Formula  Case  Method  Remark  Result
Hf0.5Zr0.5O2 in the polar orthorhombic Pca2_1 structure with Al replacing 3.12% and Sc replacing 3.12% of the cations, charge-balanced by vacancies on 1.56% of the O sites  zero stress, single Hf15Zr15AlScO63 SQS, homogeneous polarization switching via the tetragonal phase  PBEsol  not checked against measurements  ΔE_sw (switching barrier) 45.0 meV per formula unit; end-point energy difference of the switching path (final minus initial) at fixed dopant arrangement 13.4 meV per formula unit; spontaneous polarisation along c, taken as half the switched charge 48.8 μC/cm2
polar orthorhombic HfO2 (space group Pca2_1) with 6.25% of the cations replaced by Mg and 6.25% by Mo  zero stress, single Hf28Mg2Mo2O64 SQS, homogeneous polarization switching via the tetragonal phase  r²SCAN+rVV10  not checked against measurements; the tetragonal structure is distorted  ΔE_sw (switching barrier) 53.4 meV per formula unit; end-point energy difference of the switching path (final minus initial) at fixed dopant arrangement -2.1 meV per formula unit; spontaneous polarisation along c, taken as half the switched charge 54.0 μC/cm2
polar orthorhombic HfO2 (space group Pca2_1) with 3.12% of the cations replaced by Sr and 3.12% by Mo  zero stress, single Hf30SrMoO64 SQS, homogeneous polarization switching via the tetragonal phase  r²SCAN+rVV10  not checked against measurements  ΔE_sw (switching barrier) 57.7 meV per formula unit; end-point energy difference of the switching path (final minus initial) at fixed dopant arrangement -7.6 meV per formula unit; spontaneous polarisation along c, taken as half the switched charge 52.9 μC/cm2
wurtzite Al0.67Sc0.33N with 16.7% Y on the cation sublattice  (0001) film, 0% biaxial strain, one Al24Sc16Y8N48 SQS, lowest-barrier unconstrained switching path found, 48 f.u.  r²SCAN+rVV10  not checked against measurements  ΔE_sw (switching barrier) 45.6 meV per formula unit
HfO2:Sc (Pca2₁, 6.25% cation-site substitution, 1.56% of O sites vacant for charge balance)  (111) film, +1% biaxial strain, one Hf30Sc2O63 SQS, lowest-barrier unconstrained switching path found, 32 f.u.  LDA  not checked against measurements  ΔE_sw (switching barrier) 37.5 meV per formula unit
wurtzite-type Al0.75Sc0.25N with zinc substituted on 4.17% and hafnium on 4.17% of the cation sites  zero stress, single Al32Sc12Hf2Zn2N48 SQS, homogeneous polarization switching via the nonpolar h-BN-like phase  r²SCAN+rVV10  not checked against measurements  ΔE_sw (switching barrier) 98.9 meV per formula unit; end-point energy difference of the switching path (final minus initial) at fixed dopant arrangement 10.6 meV per formula unit; spontaneous polarisation along c, taken as half the switched charge 113.1 μC/cm2
HfO2:Gd (Pca2₁, 6.25% cation-site substitution, 1.56% of O sites vacant for charge balance)  (001) epitaxial film, biaxial strain of -1%, alloy modelled by one Hf30Gd2O63 SQS, spatially uniform switching where the spacer layers turn polar and the polar layers turn into spacers  HSE06 on r²SCAN+rVV10 geometries  not checked against measurements  ΔE_sw (switching barrier) 63.7 meV per formula unit
ferroelectric orthorhombic (Pca2_1) ZrO2 with 1.56% uncompensated oxygen vacancies (per O site)  biaxially strained (+2%) (111) film, Zr32O63 cell, single-domain reversal with O anions crossing the cation planes, through the Pbcm structure  LDA  not checked against measurements  ΔE_sw (switching barrier) 144.6 meV per formula unit; end-point energy difference of the switching path (final minus initial) at fixed dopant arrangement -0.1 meV per formula unit; spontaneous polarisation along c, taken as half the switched charge 68.5 μC/cm2
Hf0.5Zr0.5O2:Ca (Pca2₁, 6.25% cation-site substitution, 3.12% of O sites vacant for charge balance)  (111) film, 0% biaxial strain, one Hf15Zr15Ca2O62 SQS, lowest-barrier unconstrained switching path found, 32 f.u.  r²SCAN+rVV10  not checked against measurements  ΔE_sw (switching barrier) 28.2 meV per formula unit
HfO2:La (Pca2₁, 6.25% cation-site substitution, 1.56% of O sites vacant for charge balance)  ε = +2% (biaxial), (111) film, Hf30La2O63 SQS supercell, uniform P reversal, oxygen moving across the cation planes via a Pbcm structure  r2SCAN  not checked against measurements  ΔE_sw (switching barrier) 172.4 meV per formula unit; end-point energy difference of the switching path (final minus initial) at fixed dopant arrangement 1.2 meV per formula unit; spontaneous polarisation along c, taken as half the switched charge 71.8 μC/cm2
polar orthorhombic (Pca21) ZrO2 with La on 6.25% of the cation sites and Nb on 6.25% of the cation sites  (001) film at +2% biaxial strain, one quasi-random Zr28La2Nb2O64 cell, uniform polarization reversal with oxygen crossing the cation planes, through Pbcm  r2SCAN  not checked against measurements  ΔE_sw (switching barrier) 157.4 meV per formula unit; end-point energy difference of the switching path (final minus initial) at fixed dopant arrangement 0.9 meV per formula unit; spontaneous polarisation along c, taken as half the switched charge 76.8 μC/cm2
wurtzite ZnO with 25% Be on the cation sublattice  (0001) epitaxial film, biaxial strain of -2%, alloy modelled by one Zn36Be12O48 SQS, spatially uniform P reversal passing through hexagonal BN-like layers  r²SCAN+rVV10  not checked against measurements  ΔE_sw (switching barrier) 292.4 meV per formula unit; end-point energy difference of the switching path (final minus initial) at fixed dopant arrangement -3.7 meV per formula unit; spontaneous polarisation along c, taken as half the switched charge 100.9 μC/cm2
w-Al0.75Sc0.25N with 4.17% As on the anion sublattice  zero stress, single Al36Sc12N46As2 SQS, homogeneous polarization switching via the nonpolar h-BN-like phase  HSE06 on r²SCAN+rVV10 geometries  not checked against measurements  ΔE_sw (switching barrier) 206.6 meV per formula unit
polar orthorhombic (Pca21) Hf0.5Zr0.5O2 with Be on 3.12% of the cation sites and compensating vacancies on 1.56% of the O sites  (111) film at 0% biaxial strain, one quasi-random Zr16Hf15BeO63 cell, uniform polarization reversal with oxygen crossing the cation planes, through Pbcm  HSE06 on r²SCAN+rVV10 geometries  not checked against measurements  ΔE_sw (switching barrier) 174.1 meV per formula unit
wurtzite GaN with Zn on 12.5% of the cation sites and W on 4.17% of the cation sites  stress-free, one quasi-random Ga40Zn6W2N48 cell, lowest unconstrained path found for polarization reversal in 48 formula units  HSE06 on r²SCAN+rVV10 geometries  not checked against measurements  ΔE_sw (switching barrier) 95.5 meV per formula unit
HfO2:Er (Pca2₁, 6.25% cation-site substitution, 1.56% of O sites vacant for charge balance)  (111) film, -2% biaxial strain, one Hf30Er2O63 SQS, lowest-barrier unconstrained switching path found, 32 f.u.  r²SCAN+rVV10  not checked against measurements  ΔE_sw (switching barrier) 35.9 meV per formula unit
polar orthorhombic (Pca21) ZrO2  (101) film at -2% biaxial strain, uniform polarization reversal with the polar and spacer layers swapping roles  r²SCAN+rVV10  not checked against measurements  ΔE_sw (switching barrier) 44.0 meV per formula unit; spontaneous polarisation along c, taken as half the switched charge 58.5 μC/cm2; out-of-plane component of the spontaneous polarization (P_s) 43.0 μC/cm2
wurtzite-type GaN with zinc substituted on 16.7% and silicon on 16.7% of the cation sites  (0001) film, +2% biaxial strain, one Ga32Zn8Si8N48 SQS, lowest-barrier unconstrained switching path found, 48 f.u.  r2SCAN  not checked against measurements  ΔE_sw (switching barrier) 94.2 meV per formula unit
wurtzite AlN with Si on 6.25% of the cation sites and compensating vacancies on 2.08% of the cation sites  (0001) film at 0% biaxial strain, one quasi-random Al44Si3N48 cell, lowest unconstrained path found for polarization reversal in 48 formula units  r2SCAN  not checked against measurements  ΔE_sw (switching barrier) 68.0 meV per formula unit
polar orthorhombic HfO2 (space group Pca2_1) with 6.25% of the cations replaced by Mg and 12.5% by Ta  zero stress, single Hf26Ta4Mg2O64 SQS, homogeneous polarization switching via the tetragonal phase  r2SCAN  not checked against measurements; the tetragonal structure is distorted  ΔE_sw (switching barrier) 70.3 meV per formula unit; end-point energy difference of the switching path (final minus initial) at fixed dopant arrangement -8.2 meV per formula unit; spontaneous polarisation along c, taken as half the switched charge 50.1 μC/cm2
wurtzite GaN with Be on 12.5% of the cation sites and Sn on 12.5% of the cation sites  stress-free, one quasi-random Ga36Be6Sn6N48 cell, lowest unconstrained path found for polarization reversal in 48 formula units  HSE06 on r²SCAN+rVV10 geometries  not checked against measurements  ΔE_sw (switching barrier) 100.6 meV per formula unit
wurtzite ZnO with 4.17% Mn on the cation sublattice  unstressed, one Zn46Mn2O48 SQS, +P to −P along the lowest unconstrained path located, 48 f.u. switched  HSE06 on r²SCAN+rVV10 geometries  not checked against measurements  ΔE_sw (switching barrier) 53.0 meV per formula unit
polar orthorhombic (Pca21) Hf0.5Zr0.5O2 with Zn on 3.12% of the cation sites and compensating vacancies on 1.56% of the O sites  (111) film at -2% biaxial strain, one quasi-random Zr16Hf15ZnO63 cell, uniform polarization reversal with the polar and spacer layers swapping roles  HSE06 on r²SCAN+rVV10 geometries  not checked against measurements  ΔE_sw (switching barrier) 38.8 meV per formula unit
ZrO2:Ba (Pca2₁, 6.25% cation-site substitution, 3.12% of O sites vacant for charge balance)  ε = +2% (biaxial), (001) film, Zr30Ba2O62 SQS supercell, uniform P reversal, oxygen moving across the cation planes via a Pbcm structure  r2SCAN  not checked against measurements  ΔE_sw (switching barrier) 137.4 meV per formula unit; end-point energy difference of the switching path (final minus initial) at fixed dopant arrangement 0.1 meV per formula unit; spontaneous polarisation along c, taken as half the switched charge 68.1 μC/cm2
wurtzite-type Al0.67Sc0.33N with calcium substituted on 2.08% and titanium on 2.08% of the cation sites  zero stress, single Al30Sc16TiCaN48 SQS, homogeneous polarization switching via the nonpolar h-BN-like phase  r2SCAN  not checked against measurements  ΔE_sw (switching barrier) 85.1 meV per formula unit; end-point energy difference of the switching path (final minus initial) at fixed dopant arrangement 9.3 meV per formula unit; spontaneous polarisation along c, taken as half the switched charge 108.8 μC/cm2
polar orthorhombic (Pca21) ZrO2 with La on 3.12% of the cation sites and V on 3.12% of the cation sites  stress-free, one quasi-random Zr30LaVO64 cell, uniform polarization reversal with oxygen crossing the cation planes, through Pbcm  PBEsol  not checked against measurements  ΔE_sw (switching barrier) 123.2 meV per formula unit; end-point energy difference of the switching path (final minus initial) at fixed dopant arrangement -1.6 meV per formula unit; spontaneous polarisation along c, taken as half the switched charge 71.3 μC/cm2
polar orthorhombic ZrO2 (space group Pca2_1) with 6.25% of the cations replaced by Sr and 12.5% by Ta  zero stress, single Zr26Ta4Sr2O64 SQS, homogeneous polarization switching via the tetragonal phase  HSE06 on r²SCAN+rVV10 geometries  not checked against measurements; probably an upper bound; the tetragonal structure is distorted  ΔE_sw (switching barrier) 30.0 meV per formula unit
w-Zn0.67Mg0.33O with 2.08% Se on the anion sublattice  zero stress, single Zn32Mg16O47Se SQS, homogeneous polarization switching via the nonpolar h-BN-like phase  HSE06 on r²SCAN+rVV10 geometries  not checked against measurements  ΔE_sw (switching barrier) 86.9 meV per formula unit
Hf0.5Zr0.5O2 (Pca2₁) doped with Ce at 12.5% of the cation sublattice  (111) epitaxial film, biaxial strain of -2%, alloy modelled by one Hf14Zr14Ce4O64 SQS, spatially uniform switching where the spacer layers turn polar and the polar layers turn into spacers  HSE06 on r²SCAN+rVV10 geometries  not checked against measurements  ΔE_sw (switching barrier) 19.0 meV per formula unit
ZrO2:Sc (Pca2₁, 12.5% cation-site substitution, 3.12% of O sites vacant for charge balance)  ε = 0% (biaxial), (111) film, Zr28Sc4O62 SQS supercell, uniform P reversal, oxygen moving across the cation planes via a Pbcm structure  r²SCAN+rVV10  not checked against measurements; the polar phase is strongly distorted  ΔE_sw (switching barrier) 166.5 meV per formula unit; end-point energy difference of the switching path (final minus initial) at fixed dopant arrangement 12.8 meV per formula unit; spontaneous polarisation along c, taken as half the switched charge 75.1 μC/cm2; out-of-plane component of the spontaneous polarization (P_s) 43.6 μC/cm2
wurtzite Al0.67Sc0.33N with Zn on 8.33% of the cation sites and Ti on 8.33% of the cation sites  stress-free, one quasi-random Al24Sc16Ti4Zn4N48 cell, uniform polarization reversal through the layered hexagonal structure  r²SCAN+rVV10  not checked against measurements  ΔE_sw (switching barrier) 46.7 meV per formula unit; end-point energy difference of the switching path (final minus initial) at fixed dopant arrangement 10.7 meV per formula unit; spontaneous polarisation along c, taken as half the switched charge 102.2 μC/cm2
polar orthorhombic HfO2 (space group Pca2_1) with 6.25% of the cations replaced by La and 6.25% by Nb  ε = 0% (biaxial), (001) film, Hf28La2Nb2O64 SQS supercell, uniform P reversal, oxygen moving across the cation planes via a Pbcm structure  r2SCAN  not checked against measurements  ΔE_sw (switching barrier) 164.4 meV per formula unit; end-point energy difference of the switching path (final minus initial) at fixed dopant arrangement 1.9 meV per formula unit; spontaneous polarisation along c, taken as half the switched charge 70.2 μC/cm2